DFT results

We ran DFT-HSE06 on O_i near the a-HfO₂/a-Al₂O₃ interface (1.9 Å into the amorphous Al2O3 from interface 1, bonded to 1 Al + 2 Hf at charge +2, bonded to 2 Al + 1 Hf at charge -2) (remark: one site in one model; a metastable level; the defect moves or rebonds away from this site; not converged with the cell's size; its depth differs with its charge; this method missed its lab check; includes rebonding) and found that its vertical CTL (-1 → -2) referenced to the VBM of a-HfO₂ is 4.00 eV, its E_relax after vertical transition (-1 → -2) is 2.11 eV, its vertical CTL (-2 → -1) referenced to the VBM of a-HfO₂ is 0.19 eV, its E_relax after vertical transition (-2 → -1) is 1.70 eV and its configuration-coordinate difference ΔQ between the -1 and -2 charge states is 6.8 amu^½ Å.